Task: estimate the PBEsol, from the optical spectrum result for LiCaCd in Imm2 (wavelength: 670, thickness: 10).
Answer: plasma energy of the free electrons 4.55 eV

Q: What does strained cells' stresses (r2SCAN+rVV10) give for BaMgBiCl in P4/nmm (temperature: 300, bands: hse06, carriers: electrons, doping: 19)?
A: The longitudinal modulus, as AMSET was given it is 61 GPa.

Q: What does r2SCAN meta-GGA give for Hf$_{2}$SbTi in I4/mcm?
A: The calculated band gap is 0.00 eV.

Q: What does r2SCAN meta-GGA give for Li$_{5}$Pt$_{3}$Sb$_{3}$ in P6$_{3}$/mmc?
A: The width of the hyperbolic range of photon energy is 0.01 eV, the chroma C* is 12, the lightness L* is 73, the redness a* is 1, the yellowness b* is 12 and the least plasma energy over polarisations is 2.17 eV.

Task: estimate the r2SCAN meta-GGA result for B$_{2}$NiV in Pnma.
Answer: formation energy -0.56 eV/atom

Q: What does HSE06 hybrid DFT give for Th2PON in P3m1?
A: The formation energy is -2.47 eV/atom.

Q: What does HSE06 hybrid DFT give for rubidium hexafluorostannate in P$\bar{3}$m1?
A: The calculated band gap is 7.93 eV.

Q: What does linear response in PBEsol give for Nb2W in I4/mmm?
A: The electron-phonon coupling λ is 0.56.

Task: estimate the r2SCAN+rVV10 result for NaNbTe2 in P63/mmc, No. 194.
Answer: density 6.13 g/cm³ and cohesive energy 3.98 eV/atom

In the lab, Cd2SiO4 (Fddd) shows a size of the birefringence of 0.014 (at 589 nm).
Task: estimate the r2SCAN, of the electrons alone, at long wavelengths result for thenardite-type cadmium orthosilicate.
Answer: refractive index 1.917 and birefringence 0.073

Q: What does HSE06 hybrid DFT give for O$_{3}$RaZr in Pm$\bar{3}$m?
A: The calculated band gap is 4.69 eV.

In the lab, Cs2I6LaNa (elpasolite) shows a density of 4.2 g/cm³ (approximate value, Ce-doped).
Task: estimate the r2SCAN meta-GGA result for Cs$_{2}$I$_{6}$LaNa in Fm$\bar{3}$m.
Answer: density 4.03 g/cm³, energy above competing phases 17 meV/atom and cohesive energy 3.12 eV/atom